compound  symmetry  system  functional  remark  energy relative to the P213 structure [meV/atom]
FeSi (iron monosilicide)  No. 225  -  LDA  not the ground state; doubtful  807.6
NiSi (nickel monosilicide)  No. 194  -  SCAN  doubtful: it includes the strain energy of another functional's geometry  -1.18
RuSi (ruthenium monosilicide)  No. 225  -  PBE  -  651.5
PtSi (platinum silicide)  No. 186  -  PBE  doubtful: it includes the strain energy of another functional's geometry  77.85
CoSi (cobalt monosilicide)  No. 194  NiAs-type input structure  SevenNet-l3i5 (machine-learned potential)  -  298.4
RuGe  No. 194  NiAs-type input structure  MACE-MPA-0 (machine-learned potential)  doubtful: it relaxed to a cell whose proportions differ from the given one's by over 8%  84.88
MnSi (manganese monosilicide)  No. 216  -  r2SCAN  doubtful: it includes the strain energy of another functional's geometry  1016